thermal ALD of Rh on Rh(111) from RhF6, then NH3, doses: 10 Pa for 2 s then 100 Pa for 10 s, with 5 s purges; a mean-field microkinetic model on r²SCAN+rVV10//rev-vdW-DF2 (worse than guessing on published processes) (remark: this model missed its lab check; saturation is unsure, as dense layers rebuild the surface; the slab's lower magnetic state isn't used; no growth of Rh, with solid RhF3 favoured; that may be false, as this functional puts deposition too far uphill; the outcome rests on a by-product's vapour pressure, which is very unsure); net GPC (Rh, 200 °C): 0.00 atoms/nm²